First-principles data

At the PBEsol level, Cd2MnTe3 (Cm) (+1% uniaxial strain along [010]) (remark: doubtful) shows a reciprocal of the direction-averaged inverse hole effective mass of 0.310 mₑ. At the rSCAN level, orthorhombic ordered W0.25Mo0.75S2 (No. 25) shows a reciprocal of the direction-averaged inverse hole effective mass of 0.735 mₑ. According to LDA, antifluorite dimagnesium carbide ([001] axis strained uniaxially by -3.6%) has a reciprocal of the direction-averaged inverse hole effective mass of 0.427 mₑ, an energy relative to the unstrained structure of 16.70 meV atom⁻¹ and a uniaxial stress (+ tensile, − compressive) of -11.69 GPa. According to LDA, trigonal In3Al3PAs5 (No. 156) ((0001) biaxial strain, ε = +1.5%) has a reciprocal of the direction-averaged inverse hole effective mass of 0.115 mₑ, an energy relative to the unstrained structure of 4.734 meV atom⁻¹ and a mean in-plane stress σ∥ (positive = tensile) of 2.055 GPa. According to LAK, cubic ordered CaZr0.5Ti0.5O3 (No. 225) has a reciprocal of the direction-averaged inverse hole effective mass of 1.274 mₑ. At the PBE level, zircon gadolinium vanadate ((110) biaxial strain, ε = +1%) (remark: doubtful) shows a reciprocal of the direction-averaged inverse hole effective mass of 4.743 mₑ. According to GFN1-xTB (tight binding), tetragonal PbSi4C5 (No. 82) has a reciprocal of the direction-averaged inverse hole effective mass of 0.841 mₑ. According to r²SCAN, orthorhombic ordered Ge0.5Si0.5O2 (No. 44) (P = 7.5 GPa) (remark: doubtful) has a reciprocal of the direction-averaged inverse hole effective mass of 1.962 mₑ.